First-principles data

[rev-vdW-DF2] orthorhombic ScVSi2 (space group Pmn21, orthorhombic), neutral vanadium antisite on the silicon site (next to 4 Sc, 2 Si and 3 V), supercell size: 32 atoms: calculated energy gap between occupied and unoccupied states = 0.000 eV